| compound | space group | method | remark | highest phonon wavenumber at q = 0 (without LO–TO splitting) [cm^-1] |
|---|---|---|---|---|
| ordered W0.5Mo0.5Ge0.5Si1.5 | P4/mmm, #123 | PET-OMAD-S (machine-learned potential) | without LO-TO splitting | 419 |
| WPt2Cu | Pmmm, #47 | hybrid DFT (HSE06) | without LO-TO splitting | 201 |